Calculated properties

r²SCAN0 run on monoclinic ordered CdS0.75Se0.25 in Pc, monoclinic (remark: doubtful: it includes the strain energy of another functional's geometry) finished: energy relative to the Pmn21 ordering = 1.205 meV per atom